Computed values

[r2SCAN] Au₇Ga₃InO₁₄Rh₃ [P6₃]: Debye sound velocity = 2.47 km/s, highest acoustic velocity v_max over all propagation directions = 6.27 km/s, min. single-crystal sound speed (all directions) = 1.61 km/s, acoustic impedance Z (polycrystal) = 50.5 MRayl, minimum lattice thermal conductivity at 300 K (Cahill model) = 0.86 W/(m·K)
[r2SCAN+U] CrMgO₇P₂ [P1̄]: Debye sound velocity = 4.61 km/s, highest acoustic velocity v_max over all propagation directions = 9.38 km/s, min. single-crystal sound speed (all directions) = 3.12 km/s, acoustic impedance Z (polycrystal) = 26.2 MRayl, minimum lattice thermal conductivity at 300 K (Cahill model) = 1.39 W/(m·K)
[r2SCAN+rVV10] Al₄GaP₅ [R3m]: Debye sound velocity = 4.80 km/s, highest acoustic velocity v_max over all propagation directions = 8.32 km/s, min. single-crystal sound speed (all directions) = 3.92 km/s, acoustic impedance Z (polycrystal) = 20.8 MRayl, minimum lattice thermal conductivity at 300 K (Cahill model) = 1.01 W/(m·K)
[r2SCAN] beta-B2O3 [Cmc21]: Debye sound velocity = 8.10 km/s, highest acoustic velocity v_max over all propagation directions = 12.88 km/s, min. single-crystal sound speed (all directions) = 6.64 km/s, acoustic impedance Z (polycrystal) = 35.3 MRayl, minimum lattice thermal conductivity at 300 K (Cahill model) = 1.92 W/(m·K)
[r2SCAN] B₂OS₂ [Cmc2₁]: Debye sound velocity = 5.80 km/s, highest acoustic velocity v_max over all propagation directions = 10.57 km/s, min. single-crystal sound speed (all directions) = 4.79 km/s, acoustic impedance Z (polycrystal) = 21.6 MRayl, minimum lattice thermal conductivity at 300 K (Cahill model) = 1.43 W/(m·K)
[r2SCAN] LiMgAlF6 [P312]: Debye sound velocity = 4.74 km/s, highest acoustic velocity v_max over all propagation directions = 7.68 km/s, min. single-crystal sound speed (all directions) = 3.97 km/s, acoustic impedance Z (polycrystal) = 23.9 MRayl, minimum lattice thermal conductivity at 300 K (Cahill model) = 1.48 W/(m·K)
[r2SCAN+rVV10] GaIn₃LiP₃STe [Imm2]: Debye sound velocity = 2.60 km/s, highest acoustic velocity v_max over all propagation directions = 4.88 km/s, min. single-crystal sound speed (all directions) = 2.01 km/s, acoustic impedance Z (polycrystal) = 19.7 MRayl, minimum lattice thermal conductivity at 300 K (Cahill model) = 0.56 W/(m·K)
[r2SCAN] La₂Mo₂O₁₂TlV [C2/c]: Debye sound velocity = 2.57 km/s, highest acoustic velocity v_max over all propagation directions = 5.47 km/s, min. single-crystal sound speed (all directions) = 1.80 km/s, acoustic impedance Z (polycrystal) = 26.9 MRayl, minimum lattice thermal conductivity at 300 K (Cahill model) = 0.79 W/(m·K)